DFT results

- WF6 adsorbed on amorphous Al2O3 with 7.2 OH per nm², coverage 0.90 per nm², intact: rev-vdW-DF2//r2SCAN+rVV10 (remark: not checked against measurements; one small patch, and a learned potential made the glass; the surface is metastable, as it has a lower form; a bond of the surface opens) adsorption energy (negative if bound) -1.01 eV